First-principles data

Within r2SCAN, O8 Zr15 (space group No. 157) (remark: the magnetic order is undecided) is found to have a maximum atomic magnetic moment μ_max of 0.20 μ_B, a saturation magnetisation μ_0M_s of 0.03 T and an absolute spin polarisation at the Fermi level of 1 %.

Within r2SCAN, anti-Ruddlesden-Popper Sr4P2O is found to have a total magnetic moment per atom of 0.00 μB per atom.

Cs2 Ge2 O9 Si2 (space group No. 147) was studied in r2SCAN, where its G equals 12 GPa and its modulus of elasticity in tension equals 32 GPa.

Zr4NbHgCdTlB8 (space group P31m) was studied in r2SCAN, where its elongation of the crystal's equilibrium form equals 1, its flatness of the equilibrium crystal habit equals 5.96, its largest {hkl} Wulff area fraction equals 76 %, its average surface energy of the equilibrium crystal shape equals 0.77 J m⁻², its E_form (5 nm NP) equals -0.625 eV atom⁻¹ and its degree of sphericity of the equilibrium crystal habit equals 0.57.

LuHf2Ta4N8 (space group P2/m) was studied in r2SCAN, where its mass density equals 13.01 g/cm^3, its energy relative to competing phases equals 78 meV per atom, its energy of cohesion equals 7.36 eV atom⁻¹ and its Fermi-level density of states equals 0.15 per eV per atom.

Within r2SCAN, Bi1 O3 Rh1 (space group No. 63) (gap: HSE06, wavelength: 589, thickness: 500) is found to have a calculated Kane energy at the minimum direct band gap of 0.37 eV.

Within r2SCAN+rVV10, Cl1 O4 Rb1 (space group No. 141) is found to have a total magnetic moment per atom of 0.00 μB per atom.

Ba5 Hg3 O1 (space group No. 140) was studied in r2SCAN+rVV10, where its maximum atomic magnetic moment μ_max equals 0.41 μ_B, its saturation magnetisation μ_0M_s equals 0.00 T, its absolute spin polarisation at the Fermi level equals 31 % and its energy change from FM to the most stable non-FM ordering equals 68 meV per magnetic atom.

Within r2SCAN, the (20-1) surface plane of B1 Li1 O6 Si2 (space group No. 5) is found to have an E_vac − E_VBM of 6.67 eV.

Ag1 Ba11 Lu23 O48 Sr1 (space group No. 1) was studied in HSE06, where its calculated energy band gap equals 1.78 eV.

stannite Ag2CdGeSe4 (space group No. 121) was studied in r2SCAN+rVV10, where its mass density equals 5.72 g/cm^3, its energy relative to competing phases equals 21 meV per atom and its energy of cohesion equals 3.15 eV atom⁻¹.

Within r2SCAN+U, Li1 Mg14 Ni4 O20 Tc1 (space group No. 2) is found to have a G of 127 GPa and a modulus of elasticity in tension of 307 GPa.

Within PBEsol, the (011) surface plane of Lu1 N2 Ti2 (space group No. 71) is found to have a surface energy γ of 2.24 J m⁻².

The (0001) surface plane of S14 W3 (space group No. 143) (against: water) was studied in band alignment (HSE06, as a correction to r2SCAN+rVV10), where its HSE06 driving force for photocatalytic H₂ evolution at pH 7 equals 0.57 eV, its VBM offset below the O₂/H₂O redox level at pH 7 (HSE06) equals 0.78 eV and its HSE06 limiting driving force for water splitting at pH 7 on the most stable surface equals 0.57 eV.

Interstitial Au in La2MgGeO6 (space group R-3) was studied in r2SCAN, against HSE06's band edges, where its donor transition level below the conduction band minimum equals 2.22 eV, its EA − EV equals 3.77 eV and its distance of the deepest charge transition level from the closer band edge equals 2.22 eV.

brownmillerite Sr2In2O5 was studied in HSE06, where its calculated energy band gap equals 2.31 eV.

O6 Sn2 Zr1 (space group No. 65) was studied in HSE06, where its V/N equals 12.3 Å^3/atom.

Within r2SCAN, the (13-1) surface of Cu3Mn2TaO6 (space group C2/m) is found to have a surface energy γ of 0.72 J m⁻².

The (012) surface plane of Bi2 Cu3 La1 O3 S3 (space group No. 59) was studied in r2SCAN, where its E_vac − E_VBM equals 3.83 eV.

Within r2SCAN+rVV10, NaCa3ZnAsSe3 (space group P4/nmm) is found to have a total magnetic moment per atom of 0.00 μB per atom.

double perovskite Ca3WO6 was studied in r2SCAN, where its total magnetic moment per atom equals 0.00 μB per atom.

Within r2SCAN, Hf9 N16 Si8 (space group No. 189) is found to have a total magnetic moment per atom of 0.00 μB per atom.

MgSnF6 (space group R-3) was studied in r2SCAN, where its mass density equals 3.98 g/cm^3, its energy relative to competing phases equals -94 meV per atom and its energy of cohesion equals 4.45 eV atom⁻¹.

Ca2 Pb1 Se4 Sn1 (space group No. 44) was studied in r2SCAN+rVV10, where its V/N equals 27.0 Å^3/atom.